Calculated properties

- ZnKAs in P-6m2, no. 187: AFQMC on cohesion (against r2SCAN) ΔE_coh (AFQMC − DFT) -0.04 eV per atom
- LaFe3CoB4 in Pc: r2SCAN meta-GGA site magnetic moment (max.) 1.77 Bohr magnetons, magnetic polarization J 0.00 T, abs(P(EF)) 0.0 %
- OsWTa in P4mm, no. 99: r2SCAN meta-GGA net magnetization 0.00 μ_B/atom
- AuCu3-type Tl3Y: r2SCAN meta-GGA B0 54 GPa
- Be4LiRb3As4 in P21/m, no. 11: HSE06 hybrid DFT computed VBM–CBM gap 1.16 eV
- Co4Si3P in R3, no. 146: r2SCAN meta-GGA net magnetization 0.00 μ_B/atom
- Mn3As in Cmcm, no. 63: DFT-LDA noncollinear (NCL) energy gain ΔE vs. the lowest collinear (CL) state 14.2 meV per magnetic atom, energy gain of noncollinear order at fixed geometry 14.2 meV per magnetic atom, stabilization energy of the most stable spin configuration found, collinear or not, relative to the trial's own configuration 14.2 meV per magnetic atom, angle between the nearest non-collinear spins 124 °, net moment per magnetic atom from an unconstrained noncollinear calculation 0.22 Bohr magnetons, μ₀M (noncollinearity allowed) 0.13 T
- Al5NaK4Te10 in I4/m, no. 87: HSEsol mean atomic volume 30.6 Å3/atom
- MgBaTe2 in I4/mcm, no. 140: r2SCAN+rVV10 computed minimum direct band gap 1.57 eV
- LiLa2TaO6 in R-3: an optimally tuned hybrid (PBE-based) optimally tuned short-range exact-exchange fraction 24.0 %, mean-square spread of the Wannier orbital chosen for optimal tuning 1.47 Å²
- FeLaSiO5 in C2/c, no. 15: r2SCAN meta-GGA computed VBM–CBM gap 1.26 eV
- NaCuSe in F-43m: HSE06 hybrid DFT computed minimum direct band gap 1.18 eV, ρ 4.86 g/cm³, decomposition energy (negative if stable) 181 meV atom⁻¹